Simulation summary

We ran ωB97M-V//ωB97X-D3(BJ) on gaseous AlH(NCO) (name: hydrido(isocyanato)aluminium) and found that its Al 3p weight in the excess-electron MO of the relaxed anion is 43 %, its Al 3s weight in the excess-electron MO of the relaxed anion is 35 %, its H 1s weight in the excess-electron MO of the relaxed anion is 13 % and its RMS orbital radius of the additional electron in the relaxed negative ion is 2.0 Å.
We ran r²SCAN on interfacial Zn in the Cu(111)/N-TiN(111) coincidence interface (N-terminated TiN) (area per solute 0.66 nm², supercell with 4:3 surface cells, rotation angle 30°, in-plane strains in TiN of -2.4% and -2.4%) (remark: this method missed its lab check; an idealized interface, with no sites tried inside the TiN) and found that its Rice-Wang change in work of separation per solute atom, solute on the Cu fracture surface (negative if embrittling) is -0.24 eV and its areal change in interface separation energy caused by the solute, solute left on the Cu surface is -0.06 J m⁻².
When the gas-phase dissociative ionization e⁻ + SiH2(SH) → SiH2⁺ + SH + 2 e⁻ is calculated with ωB97M-V//ωB97X-D3(BJ) (remark: not checked against measurements), the 0 K thermochemical limit for the reaction is 11.79 eV.
We ran rev-vdW-DF2 on the reaction Mo((CH3)3CN)* → Mo(CH3C(CH2)(CH3)N)* + H* on Mo/N-terminated β-Mo2N(001) (remark: this method puts whole depositions too far uphill; the program warned about an electronic state) and found that its reaction energy with each species adsorbed separately is 0.04 eV.
When cleavage on the (10-10) plane of Ru in P63/mmc (cut between atomic planes 1.56 Å apart) is calculated with r²SCAN (remark: r2SCAN probably overstates the clean faces' magnetism), the maximum local magnetic moment at a rigid opening of 1.9 Å is 0.34 Bohr magnetons, the maximum local magnetic moment at a rigid opening of 2.6 Å is 0.44 Bohr magnetons, the maximum local magnetic moment at a rigid opening of 3.6 Å is 0.48 Bohr magnetons and the maximum local magnetic moment at large rigid separation is 0.50 Bohr magnetons.
When N-vacancy defect near the interface between Al2O3 and GaN(0001) (4.1 Å into the GaN from interface 1, the Ga face, (0001), of GaN against Al2O3, total charge +1, reaction: the N vacancy + H2 → 2 H on its cations) is calculated with r²SCAN (remark: one path at one site in one model; the H2 is bound to the site; not checked against measurements), the activation energy of the forward reaction is 0.05 eV, the E_a,rev is 1.93 eV and the ΔE_rxn is -1.88 eV.
We ran r²SCAN+rVV10 on the band of the Si-O stretch of OH bonded to Si (mixed with the motion of the slab's own bonds; one mode per cell) at the reacting site after the step O-H* + (O)2HfCl2* → (O)3HfCl* + HCl (earlier: HfCl4 binds at O-H and loses Cl as HCl, then the grafted group loses Cl as HCl to another O-H) on amorphous SiO2 surface with 4.1 OH groups per nm² (cell covering 1.5 square nanometres) (remark: such values missed their lab check in r2SCAN+rVV10; one small patch, and a learned potential made the glass; the product may have lower forms) and found that its vibrational frequency in the harmonic approximation is 952 cm-1 and its harmonic frequency with H replaced by D is 931 cm-1.
We ran r²SCAN on Ta substituting for Pb in tetragonal lead titanium oxide in P4mm, tetragonal (remark: the spin is unsure) and found that its number of unpaired electrons in the +3 charge state is 0.0 and its number of unpaired electrons in the +2 charge state is 1.
We ran detailed balance with unit sticking on RPBE//rev-vdW-DF2 on HI adsorbed on Mo(110) (remark: the same calculation in rev-vdW-DF2 missed its lab check on binding energies; some starts fell apart, so it may be short-lived) and found that its log10 k_des(200 °C) in s⁻¹ is 12.1, its log10 k_des(300 °C) in s⁻¹ is 12.6 and its log10 k_des(400 °C) in s⁻¹ is 12.9.
When InAs (F-43m) at a substitutional C doping level of 5.6×10²⁰ cm⁻³ (In-site dopant fraction x = 3.12%) (non-SOC calculation, ordered array of charge-neutral dopants, undoped r2SCAN+rVV10 cell parameters) is calculated with r²SCAN (remark: not checked against measurements; its carriers are neither clearly free nor bound), the doping-induced valence band edge shift (aligned at the host cores) is -0.029 eV, the unfolded weight at the valence band edge E_v is 94 % and the VBM weight on C is 0.3 %.
When a Zn atom (with a share of the trapped electrons; neighbours O at 1.95, 1.97 and 2.02 Å; nearest metal Ga at 2.54 Å; 1.49 Å from the defect) at an O vacancy (charge 0; the missing O was bonded to 1 In, 1 Ga and 2 Zn; nearest metals Ga at 1.5 Å, Zn at 1.5 Å, In at 2.2 Å, Zn at 2.5 Å and Zn at 3.6 Å) in amorphous InGaZnO4 cooled from the melt at 3 K/ps is calculated with HSE06 ΔSCF on r²SCAN geometries (remark: not checked against measurements; a learned potential made the glass), the E_B(Zn 2p) − ⟨E_B(Zn 2p, defect-free film)⟩ is -0.01 eV.
We ran LAK on r²SCAN geometries on an O atom (bonded to 1 In and 2 Ga; 2.95 Å from the defect) at interstitial H (charge -1; as H on metal; nearest metals Ga at 1.6 Å, Ga at 2.9 Å, Ga at 3.1 Å, In at 3.2 Å and In at 3.2 Å) in a-In–Ga–Zn–O with cation ratio In:Ga:Zn = 1:4:1 (remark: such values missed their lab check; a learned potential made the glass; usually not the lowest form at this charge; includes a lasting rearrangement of the glass) and found that its ¹⁷O QCC (C_Q) is 5.84 MHz.
When the transition state of the gas-phase silylation Ru(C2H5)Cp(CO)2 + SiHCl3 → Ru(SiCl3)Cp(CO)2 + C2H6 (S = 0 pathway) is calculated with ωB97X-D3(BJ), the magnitude of the imaginary vibrational frequency is 97 cm-1, the r(Ru–H) for the extra bond linking the two reactants is 1.58 Å, the Ru-H Mayer bond order (extra bond between the reactants) is 0.57 and the total Hirshfeld charge of the reactant 1 fragment is 0.16 e.
When an isolated system of one neutral manganese atom and one neutral rhodium atom (manganese projectile, rhodium target at rest, energies in the laboratory system, classical scattering by the repulsive branch of the lowest state identified) is calculated with scalar-relativistic r²SCAN (remark: not checked against measurements), the nuclear stopping power per unit atomic number density at 153 eV is 256 eV Å², the nuclear stopping power per unit atomic number density at 460 eV is 497 eV Å², the nuclear stopping power per unit atomic number density at 1534 eV is 949 eV Å² and the nuclear stopping power per unit atomic number density at 4602 eV is 1520 eV Å².
When interstitial H next to interstitial N in wurtzite AlN in P63mc (charge +1, spin 1/2, about C1 symmetry, nucleus: Al with 4 N at 1.85 to 1.87 Å, 1.85 Å from the atom with the most spin) is calculated with HSE, the ²⁷Al nuclear quadrupole coupling constant (NQCC) is 7.11 MHz, the asymmetry parameter η is 0.27, the spin density integrated over the atom's Voronoi cell is -0.001 electrons, the s-projected spin magnetization within the atom's PAW sphere is -0.003 electrons, the atomic p spin population ρ_p (PAW sphere) is -0.006 electrons and the atomic d spin population ρ_d (PAW sphere) is 0.003 electrons.
We ran GGA-PBEsol on Al substituting for Si at the B20 CoSi(001)/O-terminated α-quartz SiO2(0001) coincidence interface (area per solute 1.54 nm², supercell with 8:7 surface cells, rotation angle 0°, in-plane strains in SiO2 of 2.9% and 1.8%) (remark: the same calculation in r2SCAN missed its lab check; an idealized interface, with no sites tried inside the SiO2; the partner has distorted; the host has moments that may be an artifact; the interface was relaxed in a higher electronic state; the conductor would break within itself first; the fracture surfaces are metastable; the bare oxygen-rich face may have a lower form) and found that its Rice-Wang embrittlement energy per solute atom, signed negative for embrittlers and positive for cohesion enhancers, solute ending up on the CoSi fracture surface is 0.50 eV.
When the reaction Si-H + CH3OH → Si-OCH3 + H2 of one molecule with one Si-H bond in amorphous SiCN:H with a hydrogen content of 39 at.% (simulation cell Si36N22C28H54) (typical-bond average, N = 3) is calculated with r²SCAN on r²SCAN+rVV10 geometries (remark: barely checked against measurements; the glass is a bond-switching model; probably about 0.2 eV too low, to judge by coupled cluster on molecules), the saddle-point energy (isolated molecule + pristine glass taken as zero) is 1.73 eV and the barrier to reaction from the molecule's energetically most favourable state beside the bond is 1.98 eV.
We ran rev-vdW-DF2 on CHCCHCHC adspecies on the Al termination of CuAl2(001) (theta phase) (remark: this method missed its lab check) and found that its formation energy referenced to gas-phase CH4 and H2 is 5.71 eV.
When the reaction cyclo[CH(SiI3)CHCHCHCH]* → (Cp)* + SiI3* on Si-terminated IrSi(011) (axes b < a < c) is calculated with r²SCAN+rVV10//rev-vdW-DF2 (remark: the same calculation in rev-vdW-DF2 missed its lab check), the forward activation barrier from the adsorbed reactant is 1.39 eV and the E_a,app (from the gas-phase reactant) is -0.96 eV.
When an isolated system of one neutral sulfur atom and one neutral lead atom (lowest electronic state found, positive when Pb carries the partial positive charge) is calculated with scalar-relativistic r²SCAN, the dipole moment at a separation of 2.2 Å is 3.50 D.
We ran PBE0-D3(BJ)//ωB97X-D3(BJ) on the gas-phase ion-pair formation e⁻ + InCl2(Me-amd) → InCl2⁻ + Me-amd⁺ (rearranged) + e⁻ (Me-amd: N,N'-dimethylacetamidinato) (remark: not checked against measurements) and found that its 0 K thermochemical limit for the reaction is 8.34 eV.
When the gas-phase dissociative ionization e⁻ + InH(NEt2) → In(NEt2)⁺ + H + 2 e⁻ is calculated with CCSD(T)//ωB97X-D3(BJ) (remark: not checked against measurements), the 0 K thermochemical limit for the reaction is 7.85 eV.
We ran r²SCAN+rVV10 on the reaction CH2CH(CH3)2* → H* + CH2C(CH3)2(g) (β-hydride elimination; the group's β H atom goes to the Si atom that bore the alkyl) at the two atoms of one dimer (Si-CH2CH(CH3)2 and Si-H) on otherwise H-covered Si(001)-2×1 (2.36 nm² cell) and found that its product bond length r(H–Si) for the newly formed bond is 1.49 Å.
We ran collision theory for hard spheres 5 Å across on the gas-phase abstraction Ru(dmbd)(CO)3 + Cl → Ru(CH3C(CH2)C(CH2)CH2)(CO)3 + HCl (dmbd: 2,3-dimethylbutadiene) (remark: not checked against measurements; no saddle was found, and the real rate may be far lower; a second search found a slower path, over a saddle) and found that its log10 of an upper limit on the rate constant (cm³ molecule⁻¹ s⁻¹) at 100 °C in the high-pressure limit is -9.4, its log10 of an upper limit on the rate constant (cm³ molecule⁻¹ s⁻¹) at 200 °C in the high-pressure limit is -9.4, its log10 of an upper limit on the rate constant (cm³ molecule⁻¹ s⁻¹) at 300 °C in the high-pressure limit is -9.3 and its log10 of an upper limit on the rate constant (cm³ molecule⁻¹ s⁻¹) at 400 °C in the high-pressure limit is -9.3.
When a Si atom (bonded to 4 O at 1.60 to 1.62 Å; 4.6 Å into the amorphous SiO2 from the electrode's outer plane) in a stack of amorphous SiO2 between W(110) electrodes with 1.8 more O per nm² is calculated with r²SCAN ΔSCF (remark: atoms' shifts narrowly missed their lab check; one small model of the interface; the stack has a lower, rebuilt form; the shift's zero is unsure by a few tenths of an eV; the frozen core made Si's shifts 12% too large in test molecules), the Si 2p CLS vs. mean BE in a-SiO2 at 3–5.5 Å from the metal is 0.09 eV.
When the nearest metal to an H on metal at an O vacancy holding one H (charge -1; with two electrons trapped on metals) in a-In–Ga–Zn–O with cation ratio In:Ga:Zn = 1:1:4 is calculated with HSE06 on r²SCAN geometries (remark: such values missed their lab check; a learned potential made the glass; most sites may ionize in a larger cell; some sites include a lasting rearrangement of the glass; most sites are probably less stable than at charge +1), the maximum absolute ⁷¹Ga quadrupolar coupling constant C_Q among 4 sites where that atom is Ga is 24.7 MHz and the standard deviation (1σ) of the magnitude of the ⁷¹Ga quadrupolar coupling constant C_Q over 4 sites where that atom is Ga is 5.6 MHz.
When a near-interface Si dangling-bond defect (two Ge neighbors, one O neighbor) in HfO2/SiO2/strained Si0.75Ge0.25(001) (lattice-matched in plane to Si) (0.4 Å into the Si0.75Ge0.25 from interface 4, the lower (001) face of Si0.75Ge0.25 against SiO2, total charge 0, reaction: Si• + NH3 → Si-NH2 + H) is calculated with RPBE (remark: one path at one site in one model; the bonds that change differ from those named; the released atom ends up bonded, not free; a doubtful saddle; no saddle lies above both ends; not checked against measurements), the E_TS − E(DB⁰) − E(NH3, gas) is 0.65 eV.
We ran binary-encounter-Bethe (BEB) theory on Hartree-Fock orbitals with an ωB97M-V threshold on gaseous TaO2 (name: tantalum dioxide) (remark: not checked against measurements; Hartree-Fock's electronic state may differ from DFT's) and found that its total EI cross section (70 eV) is 7.20 Å², its total EI cross section (100 eV) is 7.20 Å², its total EI cross section (200 eV) is 6.01 Å², its total EI cross section (500 eV) is 3.70 Å² and its total EI cross section (1000 eV) is 2.29 Å².
We ran GGA-PBEsol on rutile-type TiO2 ((100) film strained 50% of the way to the lattice of MoO2, space group C2, the ideal rutile cell's axes, single domain at 0 K and fixed strain) (remark: the same calculation in r2SCAN+rVV10 missed its lab check; its symmetry isn't settled; undoped rutile TiO2 comes out much too soft) and found that its average static permittivity ⟨ε_s⟩ is 219, its out-of-plane static κ is 149, its static k-value in the a direction is 149, its static dielectric tensor component ε_bb is 213 and its static ε_r along c is 294.
We ran rev-vdW-DF2 on Rh(acac)(cod) adsorbed on Rh(211) precovered with 11.2 H per nm² (1.78 nm² cell, acac: acetylacetonate, cod: 1,5-cyclooctadiene) and found that its nearest-neighbour distance from adsorbate Rh to surface Rh is 3.04 Å, its nearest surface Rh distance from adsorbate C is 2.15 Å, its nearest surface Rh distance from adsorbate O is 2.07 Å, its longest C-C bond length in the adsorbate is 1.54 Å, its longest intra-adsorbate Rh-O bond length is 2.14 Å and its longest intra-adsorbate C-O bond length is 1.37 Å.
When an interstitial O2 molecule in a-GaZnO with Ga:Zn = 1:1 (site beside a cavity, triplet O2 when q = 0, no metal–O bond at either end) is calculated with HSE06 (relaxed in HSE06) (remark: a learned potential made the glass; not checked against measurements, and a related check on crystals missed; one site in one model; includes a lasting rearrangement of the glass), the (0/2-) CTL below the CBM is 1.08 eV and the (-/2-) CTL below the CBM is 1.47 eV.
When wurtzite-type AlN with lanthanum substituted on 33.3% of the cation sites ((0001) film, biaxial strain ε = -2%, one quasi-random cation arrangement in an Al32La16N48 cell) is calculated with HSE06 on r²SCAN+rVV10 geometries (remark: this method missed its lab check), the calculated VBM–CBM gap (counting any defect levels) is 3.00 eV.